Ca4HfTi3Si4O20 (space group P-1) by PBE0 => electronic contribution to the dielectric constant 3.60, wavenumber of the lowest optical phonon at the Γ point 67 cm^-1, highest Γ-point phonon frequency including LO–TO splitting 1028 cm^-1
BaSeO3 (space group Cc) by r2SCAN => electronic contribution to the dielectric constant 3.48, wavenumber of the lowest optical phonon at the Γ point 72 cm^-1, highest Γ-point phonon frequency including LO–TO splitting 796 cm^-1, average frequency of the IR-active modes 111 cm^-1